{"formula": "single Ru adatom on Cu(111) with Mg in a quarter of its top layer", "xc": "transition-state theory on RPBE with r²SCAN+rVV10's prefactor", "remark": "not checked against measurements; functionals disagree on its spin; the added element's arrangement is assumed; the prefactor is assumed, and may be tenfold off", "exchange rate per path with a surface atom at 25 °C [s⁻¹]": 250, "exchange rate per path with a surface atom at 100 °C [s⁻¹]": 27000, "exchange rate per path with a surface atom at 250 °C [s⁻¹]": 5.6e+06, "exchange rate per path with a surface atom at 400 °C [s⁻¹]": 1.1e+08}